Simulation summary

[r2SCAN] HfC (Fm-3m), Mn migration by the vacancy mechanism, on C's site, paired with a vacancy of C, rich limits set by the pure elements or spontaneous vacancies, ignoring other compounds (remark: this method missed its lab check; diffusion in real samples may be far faster): activation energy of diffusion with equilibrium vacancies (Hf-rich) = 2.54 eV, activation energy of diffusion with equilibrium vacancies (C-rich) = 3.98 eV
[r2SCAN] ZrSi2 (Cmcm), Au migration by the vacancy mechanism, on Si's site, paired with a vacancy of Si, axes c < a < b, rich limits set by the pure elements or spontaneous vacancies, ignoring other compounds (remark: this method missed its lab check; diffusion in real samples may be far faster): activation energy of diffusion with equilibrium vacancies (Zr-rich) = 1.64 eV, activation energy of diffusion with equilibrium vacancies (Si-rich) = 2.43 eV
[PBEsol on r2SCAN geometries] Ta2AlC (P63/mmc), Y migration by the vacancy mechanism, starting from Y on Al's site and a vacancy of Al, whose lowest pair has Y moved to Ta's site (remark: the same calculation in r2SCAN missed its lab check; an upper bound; diffusion in real samples may be far faster): activation energy of diffusion with equilibrium vacancies (against bulk Al) = 3.79 eV
[PBEsol on r2SCAN geometries] Ti2AlN (P63/mmc, No. 194), vacancy-mediated Li diffusion, occupying the Al lattice site, associated with a missing Al atom (remark: the same calculation in r2SCAN missed its lab check; diffusion in real samples may be far faster): activation energy of diffusion with equilibrium vacancies (against bulk Al) = 4.04 eV
[optB86b-vdW on r2SCAN geometries] Ta2C (P-3m1, No. 164), vacancy-mediated Sc diffusion, Ta sublattice, paired with V_Ta, rich limits at the elemental references or the onset of spontaneous vacancy formation, other compounds not considered (remark: the same calculation in r2SCAN missed its lab check; diffusion in real samples may be far faster): activation energy of diffusion with equilibrium vacancies (Ta-rich) = 8.45 eV, activation energy of diffusion with equilibrium vacancies (C-rich) = 7.46 eV
[RPBE on r2SCAN geometries] PtAl2 (Fm-3m, No. 225), vacancy-mediated W diffusion, Al sublattice, paired with V_Al, rich limits at the elemental references or the onset of spontaneous vacancy formation, other compounds not considered (remark: the same calculation in r2SCAN missed its lab check; diffusion in real samples may be far faster): activation energy of diffusion with equilibrium vacancies (Pt-rich) = 2.33 eV, activation energy of diffusion with equilibrium vacancies (Al-rich) = 3.65 eV
[r2SCAN] Pd2Si (P-62m), Sb migration by the vacancy mechanism, on Pd's site, paired with a vacancy of Pd, rich limits set by the pure elements or spontaneous vacancies, ignoring other compounds (remark: this method missed its lab check; the whole cell distorts, so it may depend on the cell's size; an upper bound; diffusion in real samples may be far faster): activation energy of diffusion with equilibrium vacancies (Pd-rich) = 2.43 eV, activation energy of diffusion with equilibrium vacancies (Si-rich) = 1.39 eV
[r2SCAN] TaC (Fm-3m, No. 225), vacancy-mediated Y diffusion, Ta sublattice, paired with V_Ta, rich limits at the elemental references or the onset of spontaneous vacancy formation, other compounds not considered (remark: this method missed its lab check; diffusion in real samples may be far faster): activation energy of diffusion with equilibrium vacancies (Ta-rich) = 8.00 eV, activation energy of diffusion with equilibrium vacancies (C-rich) = 7.37 eV
[r2SCAN] VN (P-6m2), Zn migration by the vacancy mechanism, on V's site, paired with a vacancy of V, rich limits set by the pure elements or spontaneous vacancies, ignoring other compounds (remark: this method missed its lab check; a structure wasn't relaxed in its final electronic state; diffusion in real samples may be far faster): activation energy of diffusion with equilibrium vacancies (V-rich) = 6.66 eV, activation energy of diffusion with equilibrium vacancies (N-rich) = 3.95 eV
[r2SCAN] W (Pm-3n, No. 223), vacancy-mediated Zn diffusion, occupying the W lattice site, associated with a missing W atom (remark: this method missed its lab check on differences between solutes): activation energy of diffusion with equilibrium vacancies = 6.61 eV, activation energy of diffusion at a fixed vacancy concentration = 2.85 eV
[RPBE on r2SCAN geometries] MoP (P-6m2), V migration by the vacancy mechanism, on Mo's site, paired with a vacancy of Mo, rich limits set by the pure elements or spontaneous vacancies, ignoring other compounds (remark: the same calculation in r2SCAN missed its lab check; diffusion in real samples may be far faster): activation energy of diffusion with equilibrium vacancies (Mo-rich) = 5.88 eV, activation energy of diffusion with equilibrium vacancies (P-rich) = 4.63 eV
[PBEsol on r2SCAN geometries] TaN (P-6m2, No. 187), vacancy-mediated Be diffusion, N sublattice, paired with V_N, rich limits at the elemental references or the onset of spontaneous vacancy formation, other compounds not considered (remark: the same calculation in r2SCAN missed its lab check; may not be converged with the cell's size; diffusion in real samples may be far faster): activation energy of diffusion with equilibrium vacancies (Ta-rich) = 5.14 eV, activation energy of diffusion with equilibrium vacancies (N-rich) = 7.81 eV